{"compound": "Al₂SSeTe", "space_group": "Cm, monoclinic", "method": "HSE06", "elastic Debye temperature [K]": 251.6}
{"compound": "Sr2CoAl", "space_group": "R3m", "method": "PBEsol", "elastic Debye temperature [K]": 156.3}
{"compound": "Ca₂PdH₄", "space_group": "I4/mmm, tetragonal", "method": "PBEsol", "elastic Debye temperature [K]": 423.2}
{"compound": "anti-K2NiF4-type Ca₄As₂O", "method": "r2SCAN", "elastic Debye temperature [K]": 425.4}